reaction Rh(EtCp)(cod)* → Rh(cod)* + (EtCp)* on Rh(211) precovered with 11.2 H per nm², 1.78 nm² cell, cod: 1,5-cyclooctadiene | harmonic transition-state theory on RPBE//rev-vdW-DF2 (remark: an adsorbate's ring lies on the surface, and has nearly left its metal; may be too fast, as any rise to the separated fragments isn't counted; the reactant is unbound in this method, so this means little) | log10 of the forward rate constant in s⁻¹ at 200 °C: 12.3 | log10 of the forward rate constant in s⁻¹ at 300 °C: 12.4 | log10 of the forward rate constant in s⁻¹ at 400 °C: 12.5
the reaction Ti(CH2)(CH3)Cp2* → Ti(CH3)Cp2* + CH2* on Si/Ti-terminated C54-TiSi2(131) (axes a < b < c) | harmonic transition-state theory on RPBE//rev-vdW-DF2 (remark: an adsorbate's ring lies on the surface, and has nearly left its metal; a lower path, on which other bonds change too, may exist) | log10 of the forward rate constant in s⁻¹ at 200 °C: 0.4 | log10 of the forward rate constant in s⁻¹ at 300 °C: 2.5 | log10 of the forward rate constant in s⁻¹ at 400 °C: 3.9 | log10 kb (s⁻¹ per site, unit coverages) at 300 °C: -10.1